Calculated properties

| Compound | Space group | Case | Functional | Remark | Formation enthalpy [eV] |
|---|---|---|---|---|---|
| Ag1 Al2 Au1 O4 | P6̄m2, No. 187 | neutral Ag vacancy, relative to the pure elements, supercell of 32 atoms | SCAN | doubtful: it includes the strain energy of another functional's geometry | 0.37 |
| Mo2 Nb1 W5 | I4/mmm, No. 139 | neutral W vacancy (next to 8 W), relative to the pure elements, supercell of 32 atoms | r²SCAN | doubtful | 4.38 |
| C1 Sc1 Te1 Y1 | P6₃mc, No. 186 | neutral Te vacancy, relative to the pure elements, supercell of 32 atoms | r²SCAN | - | 2.98 |
| Cd3 Mg1 Se1 Te3 | R3m, No. 160 | neutral Se-on-Te antisite defect (site 1 of 3), relative to the pure elements, supercell of 32 atoms | r²SCAN | - | -0.45 |